{"compound": "Lu4S4TeSe", "space_group": "C2/m", "method": "WC", "remark": "doubtful: it includes the strain energy of another functional's geometry", "mixing energy relative to Lu2S2Se and Lu2S2Te in the Immm structure [meV atom⁻¹]": 12.02}